Computed values

Within HSE, interstitial Ni in GaN (most stable geometry for each charge state) (remark: not checked against measurements) is found to have a change in defect formation energy at -1.5% volumetric strain under hydrostatic deformation, charge state +2, Fermi level at the VBM of 185 meV, a change in defect formation energy at +1.5% volumetric strain under hydrostatic deformation, charge state +2, Fermi level at the VBM of -179 meV, an E_form(ε_biax = -2%) − E_form(ε_biax = 0), (001) plane, q = +2, EF = EV of 607 meV, an E_form(ε_biax = +2%) − E_form(ε_biax = 0), (001) plane, q = +2, EF = EV of -285 meV, a change in defect formation energy at -1% strain under uniaxial stress along [100] for charge state +2, most favorable orientation, Fermi level at the VBM of 173 meV and a change in defect formation energy at +1% strain under uniaxial stress along [100] for charge state +2, most favorable orientation, Fermi level at the VBM of -27 meV.

Within r2SCAN on r2SCAN+rVV10 geometries, a Br atom (in BBr2; bonded to B) of reacted BBr3 (split into BBr2 (on Cu) and Br (on Cu)) on clean Cu(111) surface (1.14 nm⁻² coverage) (remark: other products may be lower) is found to have an atoms-in-molecules (AIM) charge on Br in the ground state of -0.55 e, a Bader charge on Br in the core-hole state, including the charge of the hole of -0.01 e and a Bader electrons gained by the adsorbate upon core-hole creation (overestimates the charge transfer) of 0.73.

Within GGA-PBEsol, Sc on Al's site in B2 RuAl (space group Pm-3m) (remark: not checked against measurements) is found to have a relaxation volume ΔV_rel of 5.6 Å³, a slope of the defect formation energy versus biaxial strain in the (001) plane (tensile positive) of -81 meV/% and a strain derivative of the defect formation energy under uniaxial tension along [100] of -27 meV/%.

A Ga atom (bonded to 5 O; 2.15 Å from the defect) at an O vacancy (charge 0; the missing O was bonded to 3 Ga; nearest metals Ga at 1.4 Å, Ga at 1.5 Å, Ga at 2.1 Å, Ga at 3.2 Å and Ga at 3.3 Å) in non-crystalline Ga-Zn oxide of metal composition Ga:Zn = 5:1 was studied in r²SCAN (remark: not checked against measurements; a learned potential made the glass; with the core hole its sign may differ), where its initial-state Ga 1s core-level binding energy shift relative to the Ga average in the defect-free film equals 0.44 eV and its Ga 1s binding energy shift without final-state effects, relative to the same atom in the absence of the defect equals 0.60 eV.

The band of the bend of OH bonded to Hf and Si (mixed with the bend of OH bonded to Si; motion of the slab's own bonds; 2 modes per cell) at the reacting site before the step Hf-O-H* + SiH3(NiPr2) → Hf-O-SiH3* + HNiPr2 (earlier: HfCl4 binds at O-H and loses Cl as HCl, then H2O replaces the grafted group's Cl with OH, releasing HCl (three times)) on α-cristobalite SiO₂(101) slab bearing 4.9 single silanols (≡Si-OH) per square nanometer of surface (1.6 nm² surface cell) was studied in GGA-PBEsol (remark: not checked against measurements; rough, from few k-points), where its in-plane IR intensity per cell (x + y) equals 430 km/mol.

a Si dangling bond (backed by two N and one O) with added F near the interface of Si4O5N2 on Si(001) (1.9 Å into the amorphous Si4O5N2 from interface 1) was studied in r²SCAN (remark: one site in one model; the site was built around H, so may be tight; a lower structure may be missing; not checked against measurements), where its E_bind of F (isolated-atom reference, positive = stable against loss of the atom), same charge 0 with and without the atom equals 6.83 eV, its fluorine binding energy referenced to the free atom for a Fermi level at the silicon valence band edge (positive when bound) equals 6.15 eV, its fluorine binding energy referenced to the free atom for a Fermi level in the middle of the silicon band gap (positive when bound) equals 6.52 eV and its binding energy Eb with respect to a free F atom (EF at the Si CBM, Eb > 0 if bound) equals 6.83 eV.

the reaction SiH3* → SiH2* + H* on Co/Si-terminated CoSi(100) was studied in RPBE//rev-vdW-DF2, where its intrinsic activation energy of the surface step, from the adsorbed reactant equals 0.18 eV.

Within DD-RSH-CAM, interstitial H in 2H-MoSe₂ (space group P6₃/mmc) (remark: a charge may not be stable; not checked against measurements) is found to have a lowest stable net charge of -1 e.

Within r2SCAN-D4/SMD//B3LYP-D4, the aqueous cleavage of the Hf-O bond of Hf(OH)3-OHf(OH)3 (a cluster model of HfO2) by HF2⁻ (2 further explicit waters, etchant at 1 mol/L, a path on which the metal first binds the new group) (remark: this method missed its lab check; the change with temperature is unreliable; the metal has fewer neighbors than in many solids, so may react far more easily than its film; the metal may hold too few waters; ωB97M-V's barriers on metals are below measured ones; forms with a further bridge, which can be much lower, were left out) is found to have a base-10 logarithm of the per-bond Eyring rate in s⁻¹ at 80 °C and an etchant concentration of 1 mol L⁻¹ of 4.2.

decomposition of adsorbed Al(C₂H₅)₃ to adsorbed Al(C₂H₅)₂ and adsorbed C₂H₅ on Al/Rh-terminated RhAl(110) was studied in harmonic transition-state theory on optB88-vdW//rev-vdW-DF2 (remark: the same calculation in rev-vdW-DF2 missed its lab check on barriers), where its log10 kf(200 °C) in s⁻¹ equals 9.5, its log10 kf(300 °C) in s⁻¹ equals 10.0, its log10 kf(400 °C) in s⁻¹ equals 10.4, its log10 of the site-normalized backward rate constant in s⁻¹ at unit coverages, 300 °C equals 8.7 and its log10 of the reactive sticking coefficient at 300 °C equals 0.0.

Within rev-vdW-DF2, V replacing Mo in isolated single-layer 2H-MoTe₂ (remark: not checked against measurements) is found to have a formation energy in the neutral charge state with bulk bcc V and bcc Mo as references of 0.12 eV.

An O atom (bonded to 2 In, 1 Ga and 1 Zn; 3.28 Å from the defect) at interstitial H (charge -1; as H on metal; nearest metals Zn at 1.7 Å, In at 1.9 Å, Zn at 3.2 Å, Ga at 3.3 Å and Ga at 3.3 Å) in amorphous multicomponent oxide with In, Ga and Zn cations in a mole ratio of 1:1:2 was studied in r²SCAN (remark: such values missed their lab check; a learned potential made the glass; usually not the lowest form at this charge), where its ¹⁷O quadrupole coupling C_Q (eQV_zz/h) equals -3.17 MHz and its electric field gradient asymmetry parameter equals 0.83.

An O atom (bonded to 2 Ga and 1 Zn at 1.80 to 1.97 Å) in amorphous multicomponent oxide with In, Ga and Zn cations in a mole ratio of 1:4:1 (non-defective cell, melt-quench realization 2) was studied in r2SCAN with semicore states (remark: such values missed their lab check; a learned potential made the glass), where its ¹⁷O quadrupole coupling C_Q (eQV_zz/h) equals 5.17 MHz.

Within LDA, Sc,F-codoped polar orthorhombic ZrO₂ (Pca2₁) with Sc on 6.25% of cation sites and F on 3.12% of anion sites (fully relaxed, one Zr₃₀Sc₂O₆₂F₂ special quasirandom structure (SQS), single-domain, x_1 along the long axis and x_3 along P, with P referenced to fluorite) (remark: not checked against measurements) is found to have an elastic stiffness constant C44 of 85 GPa, an elastic stiffness constant C55 of 91 GPa and an elastic stiffness constant C66 of 126 GPa.

Within scalar-relativistic PBE0, a neutral Al atom interacting with a neutral V atom in vacuum (different orbitals for different spins, lowest state found) (remark: unlike r2SCAN's) is found to have a N↑ − N↓ at 0.8 Å separation of 2.

Within RPBE ΔSCF on r2SCAN+rVV10 geometries, a surface Ti atom (bonded to 5 N, and to O of the adsorbate; 0.3 Å above the adsorbate-free surface's top heavy atom; one of 4 alike) beside intact adsorbed RuO4 on clean TiN(100) (0.86 nm⁻² coverage) (remark: its lab check passed, but had no case like this; partly dissociated, with a bond stretched by over 18%; its calibration, in a metal, may not carry over) is found to have an EB(Ti 2p3/2) (EF = 0, calibrated to one experimental line) of 455.19 eV.

Within r2SCAN-D4/SMD//B3LYP-D4 with no outer waters, the aqueous conversion of [VOCl(H2O)4]⁺ (distorted octahedral, doublet) to [VOCl(H2O)3]⁺ (square pyramidal, doublet) (balanced by liquid water) (remark: not checked against measurements) is found to have a standard Gibbs energy change at 25 °C of 12.9 kJ mol⁻¹.

Within HSE06 (relaxed in HSE06), N occupying the oxygen site in a-InGaZnO₄ (Fermi level at Ec, reference states 1/2 N₂ and 1/2 O₂, first shell of the O site before defect formation: Ga 1.89 Å, Zn 2.07 Å, In 2.13 Å, Zn 2.15 Å) (remark: a learned potential made the glass; not checked against measurements, and a related check on crystals missed; one site in one model) is found to have a formation energy in charge state +1 of 5.31 eV, a formation energy in charge state 0 of 4.65 eV and a formation energy in charge state -1 of 4.00 eV.

a stack of WSe2, MoSe2 and WSe2 (bottom to top) in AbA BaB AbA stacking (sites lettered from the bottom, anions in capitals, strained to a common lattice) was studied in r2SCAN+rVV10 (remark: not checked against measurements), where its lattice parameter a equals 3.303 Å, its WSe₂ layer strain (biaxial) equals -0.01 %, its MoSe₂ layer strain (biaxial) equals 0.02 %, its areal binding energy per interlayer interface equals 22.19 meV/Å^2, its ΔV (top vacuum − bottom vacuum) equals 0.0 mV and its vertical 2D polarization (up is positive) equals 0.000 pC/m.

Within optB88-vdW//rev-vdW-DF2, the reaction Mo((CH3)3CNH2)((CH3)3CN)N* → Mo((CH3)3CN)N* + (CH3)3CNH2* on Mo/N-terminated β-Mo2N(001) (remark: the same calculation in rev-vdW-DF2 missed its lab check) is found to have an intrinsic activation energy of the surface step, from the adsorbed reactant of 1.04 eV.

Within LAK on r2SCAN geometries, an O atom (bonded to 4 In; 2.90 Å from the defect) at an O vacancy (charge +2; the missing O was bonded to 4 In; nearest metals In at 1.9 Å, In at 2.3 Å, In at 2.6 Å, In at 2.8 Å and In at 3.0 Å) in amorphous In2O3 (remark: such values missed their lab check; a learned potential made the glass) is found to have a ¹⁷O quadrupole coupling C_Q (eQV_zz/h) of -0.97 MHz.

the reaction CHClBr(g) → CHBr(g) + Cl(g) was studied in ωB97M-V//ωB97X-D3(BJ) (remark: not checked against measurements; a ground state's spin is unsure), where its 0 K bond dissociation energy equals 3.65 eV.

Within ωB97M(2) with measured sublimation enthalpies and rev-vdW-DF2's formation energy of the solid, the reaction ScCp3(g) + 63/5 Al(CH3)2Cl(g) → Al3Sc(s) + 33/10 AlCp(g) + 63/10 Al(CH3)Cl2(g) + 3/2 H2(g) + 87/5 CH3(g) (remark: the same calculation in ωB97M-V missed its lab check) is found to have a change in enthalpy on reaction, ΔH, at 298 K of 36.11 eV.

Within HISS, a Si dangling bond (backed by one Ge, one O and one Si) near the interface of HfO2/SiO2 on Si0.75Ge0.25(001) strained to Si (0.6 Å into the Si0.75Ge0.25 from interface 1, the upper (001) face of Si0.75Ge0.25 against SiO2, total charge 0, reaction: Si• + H2 → Si-H + H) (remark: one path at one site in one model; the released atom ends up bonded, not free; the same calculation in HSE06 missed its lab check) is found to have a formation energy of the initial state from the neutral dangling bond and gas-phase H₂ of 0.11 eV, a saddle-point energy relative to the neutral dangling bond and H₂ at infinite separation of 1.14 eV, a final-state energy on the reaction path, measured from the unreacted neutral dangling bond and isolated H₂ of 0.12 eV and a reaction energy from isolated reactants to isolated products of 0.93 eV.

ZnO in the NaCl (B1) structure containing 25% cadmium on the metal sites (stress-free, Zn₃₆Cd₁₂O₄₈ SQS supercell, one configuration) was studied in HSE06 on r2SCAN+rVV10 geometries (remark: not checked against measurements), where its ΔEv relative to wurtzite (anion alignment) equals 0.16 eV and its CBM relative to wurtzite CBM (aligned at the anions) equals 0.10 eV.

NaTl-type LiCd (space group Fd-3m) was studied in r2SCAN + Boltzmann transport with electron-phonon scattering (remark: this method missed its lab check), where its phonon contribution to the electrical resistivity at 295 K equals 8.12 uOhm cm and its electron mean free path λ at 295 K, from the ρλ product and the phonon-limited resistivity equals 12.5 nm.

the fourth transition state in the aqueous cleavage of the Si-N bond of Si(OH)3-N(SiH3)2 (a cluster model of silicon nitride) by two HF (3 further explicit waters, etchant at 1 mol/L, its parts already together, associative path; at this point: Si-N breaks and 2 H transfers) was studied in B3LYP-D4/C-PCM, where its length of the Si–N bond to the leaving group equals 2.426 Å and its absolute value of the imaginary frequency equals 195 cm⁻¹.

Within LC-ωPBE-D3(BJ)/SMD//B3LYP-D4, the aqueous Ge(GeH₃)₃–H + F⁻ reaction (Ge–H scission, cluster model of germanium) (direct mechanism with no adduct intermediate, 3 additional explicit waters, etchant concentration 1 mol/L) (remark: this method missed its lab check; ωB97M-V's barriers for Ge and SiGe are far above those from measured etch rates) is found to have an overall free-energy barrier ΔG‡ (25 °C, largest climb from the reactants or any earlier minimum) of 183.6 kJ mol⁻¹ and a base-10 logarithm of the per-bond Eyring rate in s⁻¹ at 25 °C and an etchant concentration of 1 mol L⁻¹ of -19.4.

Within LDA, the tetragonal (P42/nmc) phase of HfO₂ doped with Co on 3.12% of cation sites, with 1.56% of the O sites vacant for charge compensation (stress-free, Hf₃₁CoO₆₃ SQS supercell, one configuration) (remark: not checked against measurements; the cell is held, and may deform if free) is found to have an average high-frequency dielectric constant ε∞ of 5.24.

Within HSE06-D3(BJ)//r2SCAN+rVV10, the reaction Si-H* + AlMe3 → Si-AlMe2* + CH4 (ligand exchange on a hydrogen-ended surface) on Si0.5Ge0.5(100)-(2×1), with one H on each dimer atom (1.22 nm² cell) (remark: not checked against measurements; one random arrangement of the alloy) is found to have an adsorption energy before reaction (negative if bound) of -0.64 eV, a reaction energy after desorption of the gaseous product, relative to the separated reactants of -0.87 eV, a reaction energy from separated reactants to adsorbed products, before desorption of -1.09 eV and a product desorption energy of 0.23 eV.

a freestanding HfO₂ membrane with (010) faces and 6 cation layers, derived from the polar oIII polymorph (Pca2_1) (polar axis [001], HCl-covered surfaces (1 HCl/26 Å² each)) was studied in HSE06 on r2SCAN+rVV10 geometries (remark: this method missed its lab check; sensitive to the arrangement of H; the k-mesh can miss a band edge), where its IP (bulk VBM, average of both sides) equals 9.32 eV.

Within rev-vdW-DF2 on r2SCAN+rVV10 geometries, one H2 molecule in porous OSG low-k dielectric (SiCOH) with Si:CH3 = 3:2 (represented by Si₂₇C₁₈O₄₅H₅₄) (energetically preferred site in one glass model, centered 2.7 Å from the nearest atom of the unperturbed network, closest approach H–H at 2.56 Å) (remark: not checked against measurements; the glass is a bond-switching model) is found to have a solution energy (relative to the free gas, negative if bound) of -0.10 eV.